Computed values

NpRu6Al5 [Cmmm, #65]
functional: r2SCAN meta-GGA
volumetric mass density: 9.57 g/cm³
energy above the lowest-energy combination of other phases: -15 meV per atom
cohesive energy of the solid: 5.67 eV atom⁻¹
D(E_F): 0.48 per eV per atom

Sn2O3 [R-3, #148]
functional: vdW-DF3-opt2
volumetric mass density: 5.51 g/cm³
energy above the lowest-energy combination of other phases: 47 meV per atom

La3Au3Sb4 [I-43d, #220]
functional: r²SCAN+rVV10
volumetric mass density: 9.47 g/cm³
energy above the lowest-energy combination of other phases: -71 meV per atom
cohesive energy of the solid: 4.62 eV atom⁻¹

chalcopyrite ZnSiSb2
functional: r²SCAN+rVV10
volumetric mass density: 5.16 g/cm³
energy above the lowest-energy combination of other phases: 40 meV per atom
cohesive energy of the solid: 3.02 eV atom⁻¹

Zn2GeTe4 [I-42m]
functional: r2SCAN meta-GGA
volumetric mass density: 5.46 g/cm³
energy above the lowest-energy combination of other phases: 13 meV per atom
cohesive energy of the solid: 2.61 eV atom⁻¹

Hf4N3 [R3m]
functional: DFT (PBEsol)
volumetric mass density: 13.80 g/cm³
energy above the lowest-energy combination of other phases: 43 meV per atom
D(E_F): 0.57 per eV per atom

RbLiZn3O4 [Cm, #8]
functional: r2SCAN meta-GGA
volumetric mass density: 5.16 g/cm³
energy above the lowest-energy combination of other phases: 6 meV per atom
cohesive energy of the solid: 3.68 eV atom⁻¹

MnGa2 [P4/mmm, #123]
functional: r²SCAN+rVV10
volumetric mass density: 6.68 g/cm³
energy above the lowest-energy combination of other phases: 25 meV per atom
cohesive energy of the solid: 3.34 eV atom⁻¹
D(E_F): 0.49 per eV per atom

Zn2Ga2O5 [Cmcm, #63]
functional: r2SCAN meta-GGA
volumetric mass density: 5.55 g/cm³
energy above the lowest-energy combination of other phases: 97 meV per atom
cohesive energy of the solid: 4.37 eV atom⁻¹

BaCuInF7 [P2_1/c, #14]
functional: r²SCAN+U
volumetric mass density: 5.25 g/cm³
energy above the lowest-energy combination of other phases: 23 meV per atom

Y3BiSe2 [P-3m1, #164]
functional: r2SCAN meta-GGA
volumetric mass density: 6.67 g/cm³
energy above the lowest-energy combination of other phases: 23 meV per atom
cohesive energy of the solid: 4.98 eV atom⁻¹
D(E_F): 0.39 per eV per atom

Ruddlesden-Popper Ba2ZrO4
functional: r2SCAN meta-GGA
volumetric mass density: 6.02 g/cm³
energy above the lowest-energy combination of other phases: -9 meV per atom
cohesive energy of the solid: 6.38 eV atom⁻¹

Hf2Sb3Te [Pnnm, #58]
functional: r²SCAN+rVV10
volumetric mass density: 9.63 g/cm³
energy above the lowest-energy combination of other phases: 115 meV per atom
cohesive energy of the solid: 4.56 eV atom⁻¹
D(E_F): 0.28 per eV per atom

Ca3Al2O6 [R3c, #161]
functional: r2SCAN meta-GGA
volumetric mass density: 3.02 g/cm³
energy above the lowest-energy combination of other phases: 40 meV per atom
cohesive energy of the solid: 6.02 eV atom⁻¹
observed: Ca3Al2O6 (cubic, Pa-3): density = 3.06 g/cm³

CoPd5 [Cmmm]
functional: r2SCAN meta-GGA
volumetric mass density: 11.29 g/cm³
cohesive energy of the solid: 4.22 eV atom⁻¹
D(E_F): 0.79 per eV per atom

Sm2NiP2 [P6_3/mmc, #194]
functional: r2SCAN meta-GGA
volumetric mass density: 6.91 g/cm³
energy above the lowest-energy combination of other phases: 21 meV per atom
D(E_F): 0.32 per eV per atom

CuAsO4 [C2/c]
functional: r²SCAN+U
volumetric mass density: 4.16 g/cm³
energy above the lowest-energy combination of other phases: 114 meV per atom

Y4Ti3O12 [P1]
functional: r2SCAN meta-GGA
volumetric mass density: 4.89 g/cm³
energy above the lowest-energy combination of other phases: 42 meV per atom
cohesive energy of the solid: 7.05 eV atom⁻¹

TiSBr [Pmmn, #59]
functional: rev-vdW-DF2
volumetric mass density: 4.15 g/cm³
energy above the lowest-energy combination of other phases: 6 meV per atom
D(E_F): 0.50 per eV per atom

wurtzite GaSb [P63mc]
functional: r2SCAN meta-GGA
volumetric mass density: 5.52 g/cm³
energy above the lowest-energy combination of other phases: 12 meV per atom
cohesive energy of the solid: 2.92 eV atom⁻¹
observed: GaSb (F-43m): density = 5.6 g/cm³, cohesive energy = 587 kJ/mol (heats of formation)

KScGe2O6 [C2/c, #15]
functional: r2SCAN meta-GGA
volumetric mass density: 4.10 g/cm³
energy above the lowest-energy combination of other phases: -17 meV per atom
cohesive energy of the solid: 5.40 eV atom⁻¹

CoP2 [P2_1/c, #14]
functional: r2SCAN meta-GGA
volumetric mass density: 5.17 g/cm³
energy above the lowest-energy combination of other phases: -10 meV per atom
cohesive energy of the solid: 4.35 eV atom⁻¹
observed: density = 5.08 g/cm³ (monoclinic, 300 K)

AgTe2 [Pa-3, #205]
functional: r2SCAN meta-GGA
volumetric mass density: 6.98 g/cm³
energy above the lowest-energy combination of other phases: 16 meV per atom
cohesive energy of the solid: 2.51 eV atom⁻¹
D(E_F): 0.59 per eV per atom

cinnabar-type HgSe [P3221]
functional: r²SCAN+rVV10
volumetric mass density: 8.89 g/cm³
energy above the lowest-energy combination of other phases: -157 meV per atom
cohesive energy of the solid: 1.98 eV atom⁻¹
observed: HgSe (F-43m): cohesive energy = 1.82 eV per atom (298 K); HgSe (tiemannite, F-43m): density = 8.266 g/cm³

SrPd4As2 [P4_2/mnm, #136]
functional: r2SCAN meta-GGA
volumetric mass density: 8.77 g/cm³
energy above the lowest-energy combination of other phases: -5 meV per atom
cohesive energy of the solid: 4.12 eV atom⁻¹
D(E_F): 0.42 per eV per atom

MgOsO4 [Cmmm, #65]
functional: r2SCAN meta-GGA
volumetric mass density: 7.12 g/cm³
energy above the lowest-energy combination of other phases: 5 meV per atom
cohesive energy of the solid: 5.26 eV atom⁻¹

CaV2O4 [P2_1/c, #14]
functional: r²SCAN+U
volumetric mass density: 4.61 g/cm³
energy above the lowest-energy combination of other phases: -72 meV per atom

Tl4SiS4 [Cc, #9]
functional: r²SCAN+rVV10
volumetric mass density: 6.67 g/cm³
energy above the lowest-energy combination of other phases: -26 meV per atom
cohesive energy of the solid: 3.57 eV atom⁻¹
observed: Tl4SiS4 (monoclinic): density = 6.59 g/cm³ (calculated from lattice parameters, X-ray)

YIrGe [Pnma, #62]
functional: r²SCAN+rVV10
volumetric mass density: 10.59 g/cm³
energy above the lowest-energy combination of other phases: -35 meV per atom
cohesive energy of the solid: 6.35 eV atom⁻¹
D(E_F): 0.32 per eV per atom

TiV3Zn2C2 [P3m1, #156]
functional: r2SCAN meta-GGA
volumetric mass density: 6.03 g/cm³
energy above the lowest-energy combination of other phases: 45 meV per atom
cohesive energy of the solid: 5.07 eV atom⁻¹
D(E_F): 0.65 per eV per atom

rock-salt SnSe [Fm-3m]
functional: r²SCAN+rVV10
volumetric mass density: 6.13 g/cm³
energy above the lowest-energy combination of other phases: 40 meV per atom
cohesive energy of the solid: 3.52 eV atom⁻¹
D(E_F): 0.01 per eV per atom
observed: SnSe (Pnma): density = 6.179 g/cm³ (273 K), cohesive energy = 619 kJ/mol (heats of formation)

Sr2CaSb2 [Ibam, #72]
functional: r²SCAN+rVV10
volumetric mass density: 4.04 g/cm³
energy above the lowest-energy combination of other phases: 60 meV per atom
cohesive energy of the solid: 3.53 eV atom⁻¹